Calculated properties

## α-quartz SiO2(0001) with 9.7 geminal silanols per nm², recoil ejection of Si(OH)2 from the surface, kick along the outward normal to the group Si(OH)2 as a whole, which has 2 Si-O bonds to the surface and whose Si lies 1.00 Å below the highest atom, 1.44 nm² cell at 0 K, one trajectory after a recoil of 17.04 eV
r2SCAN molecular dynamics results
remark: may be off, as the trajectory didn't conserve energy well
mag. moment on the Si(OH)2 (atomic spheres, 7.45 fs): 0.00 Bohr magnetons
mag. moment on the Si(OH)2 (atomic spheres, 16.48 fs): 0.00 Bohr magnetons
mag. moment on the Si(OH)2 (atomic spheres, 26.6 fs): 0.00 Bohr magnetons
mag. moment on the Si(OH)2 (atomic spheres, 42.45 fs): 0.00 Bohr magnetons
mag. moment on the Si(OH)2 (atomic spheres, 72.28 fs): 0.00 Bohr magnetons
mag. moment on the Si(OH)2 (atomic spheres, 119.58 fs): 0.00 Bohr magnetons